Computed values

formula & symmetry & system & functional & remark & result \\
\hline
B3Ru2(10-10) surface & No. 194 & 5.0-Å-thick slab & PBEsol & - & work function 5.17 eV \\
α-quartz germanium dioxide(0001) surface & - & 7.7-Å-thick slab & r²SCAN & doubtful: it includes the strain energy of another functional's geometry & surface energy 0.92 J/m2 \\
cubic indium nitride & - & neutral interstitial nitrogen, supercell of 32 atoms, under nitrogen-rich conditions & PBEsol & - & formation energy 3.35 eV \\
Hg2Zn2S3Se & P3m1 & Sb substituting for S (next to 1 Hg and 3 Zn), 1 in 12 & PBEsol & - & lattice constant a 4.011 Å; lattice constant c 13.46 Å; mean distance from the doped site to its 4 nearest neighbours 2.573 Å; change in volume per atom 1.806 % \\